Cd3PbTe4 (Pm-3m, no. 221), at the lattice parameters of Hg3PbTe4
functional: TM
average DOS within approximately ±0.2 eV of the Fermi level: 0.239 states/eV per atom

La4PTe2Se (P2/m, no. 10)
functional: DFT-LDA
average DOS within approximately ±0.2 eV of the Fermi level: 0.498 states/eV per atom